Simulation summary

- gas-phase dissociative ionization e⁻ + SiHMe(OEt)2 → SiHMe(OEt) + OEt⁺ (rearranged) + 2 e⁻: CCSD(T)//ωB97X-D3(BJ) (remark: not checked against measurements) thermodynamic threshold (T = 0 K) 11.50 eV
- gas-phase dissociative electron attachment e⁻ + Mo(NtBu)2Me2 → Mo(NtBu)2Me⁻ + CH3: B2GP-PLYP-D3(BJ)//ωB97X-D3(BJ) (remark: not checked against measurements; a ground state's spin is unsure) thermodynamic threshold (T = 0 K) 2.03 eV